Computed values

Q: What does MACE-MPA-0 (machine-learned potential) give for Ca2RuIrO6 (space group C2/m)?
A: The bulk modulus B is 151 GPa.